[BEEF-vdW on rev-vdW-DF2 geometries] unmodified RuAl (110) surface, ordered monolayer of the carboxylic acid C7H6O2 (R-COOH → RCOO* + ½ H2, R = phenyl), areal density 3.19 nm⁻², 2-molecule supercell (remark: this kind of calculation missed its lab check; r2SCAN+rVV10's magnetism here may be an artefact; such changes were mostly too negative; a carboxylate has bent over, and binds through its carbon too; a ring has leant over, and binds through its carbons): change in work function on coating = -1.01 eV
[rev-vdW-DF2] (110) face of bare tantalum, ordered monolayer of the phosphonic acid C4H11O3P (R-PO(OH)2 → RPO3* + H2, R = butyl), areal density 4.35 nm⁻², 1-molecule supercell (remark: this kind of calculation missed its lab check; such changes were mostly too negative): change in work function on coating = -2.16 eV
[optB88-vdW on rev-vdW-DF2 geometries] unmodified GaN (10-10) surface, ordered monolayer of the thiol C12H10S (R-SH → RS* + H*, R = biphenyl-4-yl, H* on a surface anion), areal density 3.04 nm⁻², 1-molecule supercell (remark: this kind of calculation missed its lab check; such changes were mostly too negative): change in work function on coating (the step in the vacuum level, with no band bending) = -0.71 eV
[rev-vdW-DF2] Si(110), with one H on each top Si atom, ordered monolayer of the alkene C14H28 (Si-H* + R-CH=CH2 → Si-CH2CH2R*, R = dodecyl), 3.19 molecules per nm², 2 per cell (remark: this kind of calculation missed its lab check; such changes were mostly too negative): change in work function on coating (the step in the vacuum level, with no band bending) = -0.53 eV
[r²SCAN+rVV10 on rev-vdW-DF2 geometries] unmodified TiN (100) surface, ordered monolayer of the sulfonic acid C10H5F17O3S (R-SO3H → RSO3* + ½ H2, R = 1H,1H,2H,2H-perfluorodecyl), areal density 3.74 nm⁻², 2-molecule supercell (remark: this kind of calculation missed its lab check; such changes were mostly too negative): change in work function on coating = 2.41 eV
[r²SCAN+rVV10 on rev-vdW-DF2 geometries] unmodified MgO (100) surface, ordered monolayer of the carboxylic acid C5H10O2 (R-COOH → RCOO* + H*, R = butyl, H* on a surface anion), areal density 3.25 nm⁻², 2-molecule supercell (remark: this kind of calculation missed its lab check; such changes were mostly too negative): change in work function on coating (the step in the vacuum level, with no band bending) = 0.52 eV
[r²SCAN+rVV10 on rev-vdW-DF2 geometries] (111) face of bare nickel, ordered monolayer of the sulfonic acid C4H10O3S (R-SO3H → RSO3* + ½ H2, R = butyl), areal density 3.21 nm⁻², 1-molecule supercell (remark: this kind of calculation missed its lab check; such changes were mostly too negative): change in work function on coating = 0.00 eV
[r²SCAN+rVV10 on rev-vdW-DF2 geometries] bare α-Al2O3(0001), ordered monolayer of the phosphonic acid C7H9O3P (R-PO(OH)2 → RPO3H* + H*, R = benzyl, H* on a surface anion), 2.56 molecules per nm², 1 per cell (remark: this kind of calculation missed its lab check; such changes were mostly too negative; protons moved, so the layer isn't quite the equation's product; includes a rearrangement of the surface): change in work function on coating (the step in the vacuum level, with no band bending) = -0.10 eV
[BEEF-vdW on rev-vdW-DF2 geometries] (111) face of bare silver, ordered monolayer of the phosphonic acid C2H7O3P (R-PO(OH)2 → RPO3H* + ½ H2, R = ethyl), areal density 3.97 nm⁻², 2-molecule supercell (remark: this kind of calculation missed its lab check; such changes were mostly too negative): change in work function on coating = -0.43 eV
[optB88-vdW on rev-vdW-DF2 geometries] (111) face of bare platinum, ordered monolayer of the phosphonic acid C7H9O3P (R-PO(OH)2 → RPO3H* + ½ H2, R = benzyl), areal density 3.75 nm⁻², 1-molecule supercell (remark: this kind of calculation missed its lab check; such changes were mostly too negative; noisy by about 0.05 eV; includes a rearrangement of the surface): change in work function on coating = -1.96 eV
[BEEF-vdW on rev-vdW-DF2 geometries] unmodified RuO2 (110) surface, ordered monolayer of the sulfonic acid C4H10O3S (R-SO3H → RSO3* + H*, R = butyl, H* on a surface anion), areal density 2.55 nm⁻², 1-molecule supercell (remark: this kind of calculation missed its lab check; r2SCAN+rVV10's magnetism here may be an artefact; such changes were mostly too negative; without spin, though the layer may be magnetic): change in work function on coating = -0.15 eV
[r²SCAN+rVV10 on rev-vdW-DF2 geometries] hydroxylated monoclinic HfO2(001), with 7.6 bridging OH per nm², ordered monolayer of the aminosilane C8H21NSi (O-H* + R-SiMe2(NMe2) → O-SiMe2R* + HNMe2, R = butyl), 2.53 molecules per nm², 2 per cell (remark: this kind of calculation missed its lab check; such changes were mostly too negative): change in work function on coating (the step in the vacuum level, with no band bending) = -0.30 eV
[rev-vdW-DF2] clean (101) facet of anatase-phase TiO2, ordered monolayer of the phosphonic acid C6H6F9O3P (R-PO(OH)2 → RPO3H* + H*, R = 1H,1H,2H,2H-perfluorohexyl, H* on a surface anion), areal density 2.58 nm⁻², 1-molecule supercell (remark: this kind of calculation missed its lab check; such changes were mostly too negative): change in work function on coating (the step in the vacuum level, with no band bending) = -0.02 eV
[optB88-vdW on rev-vdW-DF2 geometries] hydroxylated rutile SnO2(110), with 4.7 terminal OH and 4.7 bridging OH per nm², ordered monolayer of the silanetriol C18H40O3Si (O-H* + R-Si(OH)3 → O-Si(OH)2R* + H2O, R = octadecyl), 3.11 molecules per nm², 2 per cell (remark: this kind of calculation missed its lab check; sensitive to the slab's thickness; such changes were mostly too negative; the silanes aren't cross-linked): change in work function on coating (the step in the vacuum level, with no band bending) = 0.34 eV
[r²SCAN+rVV10 on rev-vdW-DF2 geometries] (111) face of bare aluminum, ordered monolayer of the phosphonic acid C6H2F5O3P (R-PO(OH)2 → RPO3H* + ½ H2, R = pentafluorophenyl), areal density 4.15 nm⁻², 2-molecule supercell (remark: this kind of calculation missed its lab check; such changes were mostly too negative; a thicker slab binds a little more weakly): change in work function on coating = -0.43 eV
[r²SCAN+rVV10 on rev-vdW-DF2 geometries] pristine (0001) surface of hexagonal La2O3, ordered monolayer of the amine C10H6F17N (R-NH2 → RNH2*, R = 1H,1H,2H,2H-perfluorodecyl), areal density 2.99 nm⁻², 2-molecule supercell (remark: this kind of calculation missed its lab check; such changes were mostly too negative): change in work function on coating (the step in the vacuum level, with no band bending) = -0.18 eV